Computed values

CsTl4I5 (001) (Immm), 12.5 Å thick film
functional: HSE06
theoretical electronic band gap: 3.3 eV

SrGaTaO5 (C2/c)
functional: MACE-MPA-0+D3(BJ) (machine-learned potential)
bulk modulus B_0: 109 GPa

InTeS (Cmcm), P replacing Te, 1/12 substitution
functional: PET-OMAD-S (machine-learned potential)
ΔE_sub: 0.6 eV

LiBeSb (Cmc21), Mg replacing Li, 1/8 substitution
functional: GGA-PBEsol
theoretical largest energy gap near the Fermi level: 0.205 eV
theoretical energy separation between the highest filled and lowest empty states: 0.000 eV